tetragonal Ni4P2U [P42/mnm] was studied in DFT (r2SCAN), where its zz component of the Ni electric-field-gradient tensor in its principal axis system equals -1.56 ×10²¹ V/m², its EFG asymmetry (Ni) equals 0.54, its Ni quadrupolar coupling magnitude equals 6.11 MHz, its frequency of the uppermost Ni NQR line equals 3.20 MHz, its zz component of the P electric-field-gradient tensor in its principal axis system equals -4.42 ×10²¹ V/m² and its EFG asymmetry (P) equals 0.73.
K3Y3ZrS8 [R-3m] was studied in r2SCAN+rVV10, where its zz component of the Zr electric-field-gradient tensor in its principal axis system equals 1.09 ×10²¹ V/m², its EFG asymmetry (Zr) equals 0.00, its Zr quadrupolar coupling magnitude equals 4.65 MHz and its frequency of the uppermost Zr NQR line equals 1.39 MHz.